Simulation summary

Q: What does DFT-PBEsol give for the band of the antisymmetric deformation of CH3 bonded to Hf (2 modes per cell) at the reacting site after the step O-H* + HfCp2Me2 → O-Hf(C5H5)2Me* + CH4 on SiO2(101) (α-cristobalite, 4.9 single silanols/nm²) (1.6 nm² supercell) (remark: not checked against measurements; the product may have lower forms; rough, from few k-points)?
A: The infrared intensity per cell, sum of the two in-plane polarizations is 0.9 km/mol.